ωB97M-V//r2SCAN+rVV10 gives the reaction O-H* + Ru(tmm)(CO)3 → O-Ru(CO)3(tmm·H)* (Ru(tmm)(CO)3 = tricarbonyl(trimethylenemethane)ruthenium) at a full inhibitor layer of methanesulfonic acid (bound by MeSO3H + OH* → CH3SO3* + H2O; 0.7 per nm²) on amorphous SiO₂ with a methylated surface, used as a model of SiOCH, having 2.8 Si-CH₃ and 1.4 OH per square nanometer (1.45 nm² of surface per supercell) (remark: not checked against measurements; one patch of a glass that a learned potential made; the slab may have a lower form) a transition-state energy relative to the separated reactants of 2.10 eV, a surface reaction barrier starting from the adsorbed state of 2.62 eV, a ΔE_TS, inhibited minus uninhibited surface, each at its best site of 1.47 eV and an energy of the adsorbed products relative to the separated reactants of 0.81 eV.
LAK on r2SCAN geometries gives an O atom (bonded to 1 In and 2 Zn; 3.77 Å from the defect) at an O vacancy (charge 0; the missing O was bonded to 1 In and 2 Ga; nearest metals Ga at 1.5 Å, Ga at 1.7 Å, In at 2.4 Å, In at 3.2 Å and Ga at 3.6 Å) in amorphous InGaZnO₄ generated with a cooling rate of 3 K/ps (remark: such values missed their lab check; a learned potential made the glass) a ¹⁷O NMR quadrupolar coupling parameter C_Q of 1.32 MHz.
LDA on r2SCAN+rVV10 geometries predicts that a free-standing α-Al₂O₃(011̄2) thin film (corundum, R3̄c, 8 cation layers) (indexed on a 4.8 × 4.8 × 13.0 Å cell, 2×2 cell, bare, doped with 1 Y for Al per 97 Å² cell, dopants in the second cation layer) (remark: the same calculation in r2SCAN+rVV10 missed its lab check) has a segregation energy relative to the middle of the film (negative = favorable) of -0.666 eV per Y.
rev-vdW-DF2 predicts that a 4-atom Ru cluster on Si(111), with one CH3 on each top Si atom (lowest form found, unreacted with the surface) (remark: the same calculation in r2SCAN+rVV10 missed its lab check; may include a change of the surface itself; an atom lies within the surface; includes the cost of raising sunken adatoms to the surface) has an energy gain per atom on clustering of isolated adatoms (positive if clustering is favorable) of -1.67 eV.
rev-vdW-DF2 gives an ordered monolayer of the carboxylic acid C9H18O2 (R-COOH → RCOO* + ½ H2, R = octyl) on bare Ru(0001) surface (3.97 molecules per square nanometre, with 1 in the computational cell) (remark: this kind of calculation missed its lab check; such changes were mostly too negative) a work function shift ΔΦ on coating of -1.60 eV.
rev-vdW-DF2 gives NMe3 adsorbed on bare Mo(110) (non-dissociative adsorption, θ = 0.89 nm⁻²) a shortest N_ads–Mo_surf bond distance of 2.42 Å.
harmonic transition-state theory on RPBE//rev-vdW-DF2 gives the elementary step *C₂H₂ → 2 *CH on Rh(111) in the presence of 3.0 preadsorbed CHC species per nm² (slab area 1.01 × 10⁻¹⁴ cm² per cell) (remark: any barrier to entering the layer is left out) a decadic logarithm of the reactive sticking coefficient at 300 °C in the absence of blocking by the layer of 0.0.
transition-state theory on RPBE//r2SCAN+rVV10 predicts that the etch step *WO2Cl + *Cl → WO2Cl2(g) (the W is an adatom, and takes Cl from the terrace) on W(110) with 3.5 Cl per nm² on its terrace (1.13 nm² cell) (remark: not checked against measurements; the products lie above the transition state) has a decimal logarithm of the rate constant for surmounting the barrier (s⁻¹) at T = 25 °C of 6.1, a decimal logarithm of the rate constant for surmounting the barrier (s⁻¹) at T = 250 °C of 8.9 and a decimal logarithm of the rate constant for surmounting the barrier (s⁻¹) at T = 600 °C of 10.3.
r2SCAN+rVV10 gives lone lithium atom on a free-standing one-layer 1H-WS₂ membrane with a small pore of two neighbouring missing S columns (at the top of the penetration barrier) (remark: the top is a crossing of two electronic states) an atom–sheet distance, measured from the sheet's mid-plane of 0.00 Å, a Bader effective charge of Li, positive for electron loss of 0.82 e, a m_Hirshfeld(Li) of 0.06 Bohr magnetons, a net spin moment of 1 Bohr magnetons, a nearest-neighbor Li–W distance of 2.29 Å and a nearest-neighbor Li–S distance of 2.47 Å.
r²SCAN predicts that In on Hf's site next to N on O's site in monoclinic HfO2 in P21/c (charge +3, at a 3-fold site of O, C1 symmetry, local vibrational mode: the highest of 2) (remark: its lab check passed, but had no case like this) has a ν_harm(¹⁵N) − ν_harm(¹⁴N) for isotopic substitution of the defect N of -22.5 1/cm and a harmonic wavenumber shift Δν for ¹⁸O-for-¹⁶O substitution at one oxygen atom 1.35 Å from the defect's nitrogen of -17.0 1/cm.
scalar-relativistic r2SCAN predicts that an isolated pair of neutral Ge and Hf atoms (lowest electronic state found, spin-unrestricted) has an excess of α over β electrons at an interatomic distance of 0.35 Å of 2, an excess of α over β electrons at an interatomic distance of 0.4 Å of 0.00, an excess of α over β electrons at an interatomic distance of 0.45 Å of 0.00, an excess of α over β electrons at an interatomic distance of 0.5 Å of 0.00, an excess of α over β electrons at an interatomic distance of 0.6 Å of 2 and an excess of α over β electrons at an interatomic distance of 0.7 Å of 2.
r2SCAN+rVV10 predicts that polar orthorhombic (Pca21) Hf₀.₅Zr₀.₅O₂ with Sc on 6.25% of the cation sites and compensating vacancies on 1.56% of the O sites ((001) film with ε_xx = ε_yy = -3% in the film plane, one quasirandom Hf₁₅Zr₁₅Sc₂O₆₃ supercell, monodomain, index 1 for the long axis, index 3 for the polarization direction relative to fluorite) has a clamped-ion elastic stiffness C33 of 462 GPa.
r2SCAN+rVV10 predicts that P-doped wurtzite GaN (4.17% anion substitution) (Ga₄₈P₂N₄₆ cell at its equilibrium lattice parameters) has an average volume per cation of 23.20 Å^3, a ratio of lattice constants c/a of 1.629 and an internal parameter u averaged over the cell of 0.3767.
RPBE gives regular Hf-O bond near the a-HfO₂/a-In₂O₃ interface (2.0 Å into the amorphous HfO2 from interface 1, total charge 0, reaction: among the atoms of Hf-O + HF, a step that breaks O-H and forms O-H) (remark: one path at one site in one model; not checked against measurements) a ΔE_IS vs. neutral site + HF(g) of 0.04 eV and an E_FS relative to neutral site + HF(g) of 0.41 eV.
ωB97M-V//ωB97X-D3(BJ) gives polar dissociation of [AlI₃]2(g) into AlI₃⁺ and AlI₃⁻ by electron impact (remark: not checked against measurements) a thermochemical threshold at 0 K of 8.81 eV.
r²SCAN gives the GSFE-curve midpoint (u/b = 0.5, b = 1/6[112̄]) on (111) in random fcc Cu₀.₈₃₃Ni₀.₁₆₇ (no solute redistribution) (remark: rough) a fault-normal dilatation of 0.06 Å.
PBE0-D3(BJ) gives the gas-phase reaction WHF5 → WF4 + HF a transition-state imaginary wavenumber (magnitude) of 914 1/cm, a r‡(W···H), breaking of 1.817 Å, a r‡(W···F), breaking of 2.158 Å and an interatomic distance between fluorine and hydrogen in the transition state, for the bond that forms of 1.146 Å.
r2SCAN+rVV10 predicts that tetragonal (P42/nmc) ZrO2 with Sc on 3.12% of the cation sites and Nb on 3.12% of the cation sites (stress-free, one quasi-random Zr30ScNbO64 cell) (remark: this method missed its lab check) has a relative energy with respect to the ferroelectric Pca2_1 phase of 25.7 meV per formula unit.
transition-state theory on ωB97M-V//PBE0-D3(BJ) predicts that the gas-phase reaction Ga(OEt) → GaH + MeCHO (remark: not checked against measurements; the saddle lies below the separated products) has a common logarithm of the unimolecular rate coefficient in the high-pressure limit (s⁻¹), 200 °C of -4.0, a common logarithm of the unimolecular rate coefficient in the high-pressure limit (s⁻¹), 300 °C of -0.7 and a common logarithm of the unimolecular rate coefficient in the high-pressure limit (s⁻¹), 400 °C of 1.6.
ωB97M-V//ωB97X-D3(BJ) gives the gas-phase dissociation VMe3⁺ (rearranged) → VMe2⁺ (rearranged) + CH3 (remark: not checked against measurements) a dissociation energy at 0 K of 2.23 eV.
rev-vdW-DF2 predicts that SiFI₂ adsorbed at the Ni-terminated (100) face of δ-Ni₂Si, with axes b < a < c (remark: some starts fell apart, so it may be short-lived) has a q_Bader(ads) of 0.03 e, an adsorption-induced work function change at a coverage of one adsorbate per 1.05 nm² of 0.06 eV and a highest harmonic vibrational frequency of the adsorbate of 830 1/cm.
PBEsol + Landauer transport predicts that the Σ11 (441)/(-2-25)[1-10] asymmetric tilt grain boundary in fcc Ir (remark: the same calculation in r2SCAN missed its lab check) has an AR of 0.579 fΩ m², an average reflection probability R for electrons incident from the (441) grain of 53.7 %, an average reflection probability R for electrons incident from the (2̄2̄5) grain of 54.3 % and a G/A (Landauer) of 0.9336 ×10¹⁵ S/m².
r2SCAN+rVV10 predicts that one Ru atom on free-standing single-layer trigonal-prismatic (1H) MoS₂ with one top-face S vacancy, at 2% biaxial tensile strain (adsorbed from above) has a Bader effective charge of Ru, positive for electron loss of 0.09 e, a m_Hirshfeld(Ru) of 1.89 Bohr magnetons, a net spin moment of 2 Bohr magnetons and a nearest-neighbor Ru–Mo distance of 2.62 Å.
LDA gives a stack of α-In2Se3-type Ga2Se3 (fourfold side down), α-In2Se3-type Ga2Se3 (fourfold side up) and α-In2Se3-type Ga2Se3 (fourfold side down) (bottom to top) in AbBcA BaCcB CaAbC stacking (stacking notation starts at the bottom, capitals mark anions) (remark: not checked against measurements; the LDA lacks long-range dispersion) an interlayer E_bind (per interface) of 9.85 meV/Å².